First-principles data

crystal, case, method, remark, "E_TS − E_IS, with the adsorbed reactant as initial state [eV]", "E_a,app (from the gas-phase reactant) [eV]"
the reaction Rh(C2H4)2(acac)* → Rh(C2H4)2* + acac* on Rh(111) precovered with 6.4 CH3 per nm², "1.57 nm² cell, acac: acetylacetonate", rev-vdW-DF2, "this method missed its lab check on clean surfaces' barriers; the barrier may be too high, as the path starts above the reactants' lowest state; the saddle is mainly another motion than the bond's breaking", 1.67, 0.76